First-principles data

TaV2Ru3 [P4/mmm]
functional: r²SCAN
DOS(EF) (with SOC): 0.75 per eV per atom
cohesive energy with SOC: 6.18 eV/atom